crystal; symmetry; functional; calculated lowest direct bandgap [eV]
Ba4Hf3Se10; I4/mmm; evGW@r2SCAN; 1.456